Calculated properties

pristine copper (111) substrate, S atom (in F3S, which has no bond to the surface; bonded to 3 F) of reacted SF6 (split into F3S (with no bond to the surface) and 3 × F (on Cu)), at a coverage of 1.14/nm² by r2SCAN ΔSCF on r2SCAN+rVV10 geometries (remark: not checked against measurements; other products may be lower; a charge-transfer final state, so the main line may lie higher) -> S 2p3/2 binding energy shift relative to S bonded to 6 F in gas-phase SF6, with the work function of the adsorbate-free surface added -6.48 eV, screening contribution to the S 2p3/2 binding energy shift with respect to S bound to 6 F in gaseous SF6, with the work function of the adsorbate-free surface added -3.72 eV
hydroxylated monoclinic ZrO2(-111) surface (4.5 bridging OH/nm²), S atom (in C2H5S; bonded to C, and to 2 Zr of the surface) of the adsorbed product of the step OH* + EtSH → SEt* + H2O, at a coverage of 0.75/nm² by PBEsol ΔSCF on r2SCAN+rVV10 geometries (remark: not checked against measurements; the product may have lower forms) -> S 2p3/2 core-level shift relative to S bonded to H and C in gas-phase ethanethiol -3.06 eV
1 ML H(fcc)/Ru(0001), S atom (bonded to 3 Ru of the surface) of adsorbed atomic S, at a coverage of 0.99/nm² by r2SCAN ΔSCF on r2SCAN+rVV10 geometries (remark: not checked against measurements) -> S 2p3/2 binding energy shift relative to S bonded to 2 H in gas-phase H2S, with the work function of the adsorbate-free surface added -3.68 eV, initial-state component of the S 2p3/2 XPS chemical shift with respect to S coordinated by 2 H in gaseous H2S, after addition of the adsorbate-free substrate's work function 1.04 eV, screening contribution to the S 2p3/2 binding energy shift with respect to S bound to 2 H in gaseous H2S, with the work function of the adsorbate-free surface added -4.72 eV
hydroxylated hexagonal La2O3(0001) with a surface OH concentration of 10.0 × 10¹⁴ cm⁻², S atom (in C2H5S; bonded to C, and to 2 La of the surface; accepting an H bond from O) of the adsorbed product of the step OH* + EtSH → SEt* + H2O, at a coverage of 0.83/nm² by PBEsol ΔSCF on r2SCAN+rVV10 geometries (remark: not checked against measurements; one of several forms of this termination; the surface is metastable, as it has a lower form; the product may have lower forms; a little less sure, as it converged slowly) -> S 2p3/2 core-level shift relative to S bonded to H and C in gas-phase ethanethiol -4.06 eV